Fr3NaCd2F9 (P-3m1, No. 164)
functional: r2SCAN meta-GGA
EFG Vzz (Na): -0.22 ×10²¹ V/m²
EFG asymmetry parameter η at the Na site: 0.00
size of the Na NMR quadrupolar coupling CQ: 0.558 MHz
frequency of the uppermost Na NQR line: 0.279 MHz
EFG Vzz (Cd): 1.07 ×10²¹ V/m²
EFG asymmetry parameter η at the Cd site: 0.00